Simulation summary

Crystal	Space group	System	Method	Remark	Result
isolated Ar⁰–Ga⁰ atom pair	-	lowest electronic state found, relative to the separated-atom limit	scalar-relativistic ωB97M-V	not checked against measurements	interatomic potential at 0.2 Å 10440.1 eV; interatomic potential at 0.25 Å 6423.2 eV; interatomic potential at 0.3 Å 4139.8 eV; interatomic potential at 0.35 Å 2804.9 eV; interatomic potential at 0.4 Å 1990.6 eV; interatomic potential at 0.45 Å 1464.3 eV
TaN (tantalum nitride)	No. 187	free-standing (10-10) slab, 1.27 nm thick,, [0001] transport at 300 K, 10 atomic planes, top and bottom surfaces differ, upper one terminated by Ta	r2SCAN meta-GGA	not checked against measurements; a slightly lower magnetic state may exist	Sharvin conductance per width GSh/W at a Fermi-level offset of -0.2 eV 8.44 G₀/nm; Sharvin conductance per width GSh/W at a Fermi-level offset of -0.1 eV 7.11 G₀/nm; Sharvin conductance per width GSh/W at a Fermi-level offset of +0.1 eV 4.71 G₀/nm; Sharvin conductance per width GSh/W at a Fermi-level offset of +0.2 eV 4.15 G₀/nm
Al3Sc (scandium trialuminide)	No. 221	palladium dopant on a scandium site	RPBE on r²SCAN geometries	not checked against measurements	dissolution energy of Pd with elemental bulk Pd and Sc as reference states 1.00 eV
unsupported (10-10) nanosheet of 6 cation layers taken from the wurtzite polymorph of AlN (P6_3mc)	-	2×1 supercell, 2 NH3 adsorbed on each surface per 31 Å² cell	r²SCAN on r²SCAN+rVV10 geometries	not checked against measurements	specific surface energy (mean of both faces, relative to the crystal and free NH3 at 0 K) 0.01 J m⁻²; ΔE vs. bulk WZ (P63mc) + free NH3 at 0 K 2.1 meV per cation; average adsorption energy E_ads per NH3 molecule, referenced to the clean slab (negative if favourable) -2.343 eV
dissociation of adsorbed SiF3CH3 into adsorbed CH3 and SiF3 on the Si-terminated Mo3Si(110) surface	-	-	harmonic transition-state theory on optB88-vdW//rev-vdW-DF2	the same calculation in rev-vdW-DF2 missed its lab check on barriers; DFT didn't follow the whole path	lg(k_fwd/s⁻¹) at 200 °C -0.5; lg(k_fwd/s⁻¹) at 300 °C 1.4; lg(k_fwd/s⁻¹) at 400 °C 2.8; log10 of the reverse reaction rate per site in s⁻¹ at unit coverages and 300 °C -0.7; log10 of the fraction of gas-phase collisions with the surface that lead to reaction at 300 °C -10.9
the gas-phase reaction Ga(vinyl)Cl2 → GaCl2 + vinyl	-	-	a collision-limit estimate on CCSD(T)//PBE0-D3(BJ)	not checked against measurements	log10 k∞ (s⁻¹), upper bound, 200 °C -19.9; log10 k∞ (s⁻¹), upper bound, 300 °C -13.1; log10 k∞ (s⁻¹), upper bound, 400 °C -8.4
amorphous TiO2 with 4.1 OH per nm²	-	reaction [C5H7O2]* + MoO2Cl2 → Cl* + [C5H7O2]MoO2Cl* at a full inhibitor layer of acetylacetone (enol) (bound by Hacac + OH* → C5H7O2* + H2O; 2.0 per nm²), less one molecule per cell,, 1.46 nm² cell	optB88-vdW//r²SCAN+rVV10	not checked against measurements; one patch of a glass that a learned potential made	ΔE‡ relative to the separated reactants -0.03 eV; Ea from the adsorbed state 1.04 eV; adsorbed-product state energy with respect to the isolated reactants -0.83 eV
VSi2	P6222	interstitial P	r2SCAN meta-GGA	not checked against measurements	formation energy relative to the most stable P site in the extreme V-rich limit, where a native defect has zero formation energy 4.87 eV; formation energy relative to the most stable P site in the extreme Si-rich limit, where a native defect has zero formation energy 3.12 eV; formation energy above that of the most favorable P site, for chemical potentials at the middle of their allowed range 3.99 eV
HCl adsorbed on the clean Pt(111) surface	-	molecularly adsorbed at 0.94 per nm²	r²SCAN+rVV10	at best metastable, as a reacted form is lower in r2SCAN+rVV10	net QTAIM charge of the adsorbate 0.07 e; ΔΦ -0.27 eV
Ru (ruthenium)	No. 194	aluminum atoms randomly occupying ruthenium lattice sites, concentration of 6.2 per 100 host sites	GGA-PBEsol	-	electronic density of states at the Fermi energy, N(EF) 0.81 states/(eV atom)
amorphous In-Ga-Zn-O (In:Ga:Zn = 2:1:1)	-	O atom (bonded to 3 In; 3.93 Å from the defect) at an O vacancy holding two H (charge +2; as one H on metal and a hydroxyl; the missing O was bonded to 4 In; nearest metals In at 2.0 Å, In at 2.3 Å, In at 2.4 Å, In at 2.7 Å and In at 3.6 Å)	HSE06 on r²SCAN geometries	such values missed their lab check; a learned potential made the glass	electric quadrupole coupling constant C_Q of the O-17 nucleus -5.45 MHz
Co (cobalt)	No. 194	brittle cleavage along a (0001) sheet of Sn solutes occupying Co lattice sites, 4.78 Sn atoms/nm² (1 per 4 primitive surface cells), charge-neutral supercell, cleaved between atomic layers 1.98 Å apart	GGA-PBEsol	-	largest magnetic moment on any atom after rigid separation by 2.2 Å 1.79 Bohr magnetons; max. atomic magnetic moment (rigid cleavage, fully separated) 1.79 Bohr magnetons
low-cristobalite SiO2(101) with 4.9 single silanol groups per square nanometre	-	reaction O-H* + MgCp2 → O-Mg(C5H5)* + CpH (first ligand exchange), in-plane supercell area 1.63 nm²	ωB97M-V//r²SCAN+rVV10	r2SCAN+rVV10 missed its lab check on barriers	activation barrier from the adsorbed state 0.48 eV; ΔETS with reactants at infinite separation as reference -0.35 eV; reverse barrier from the adsorbed products 0.75 eV; overall barrier height, largest energy difference between any state and a later, higher one, counting desorption 0.70 eV
Ga-doped tetragonal (P42/nmc) ZrO2 with Ga on 6.25% of cation sites and compensating vacancies on 1.56% of O sites	-	epitaxially strained to the (111) plane of the polar phase at -2% biaxial strain, in its own lowest-energy orientation, single Zr30Ga2O63 SQS	HSE06 on r²SCAN+rVV10 geometries	not checked against measurements	calculated Eg (counting any defect levels) 5.48 eV
wurtzite beryllium oxide	-	copper in an interstitial position, optimal growth conditions for doping, Cu at 0 eV on a chemical-potential scale where the pure element is 0	r²SCAN with HSE06 band edges	a lower state may be missing; not checked against measurements	ΔEf(q = +2) with the Fermi energy at the VBM 1.17 eV; ΔEf(q = +1) with the Fermi energy at the VBM 3.37 eV; ΔEf(q = 0) with the Fermi energy at the VBM 10.87 eV; ΔEf(q = -1) with the Fermi energy at the VBM 18.23 eV; midgap formation energy 8.16 eV
SiFClI + H⁺ + 2e⁻ channel in the electron ionization of gas-phase SiHFClI	-	-	r²SCAN-D4//ωB97X-D3(BJ)	not checked against measurements	thermochemical threshold Eth(0 K) 17.25 eV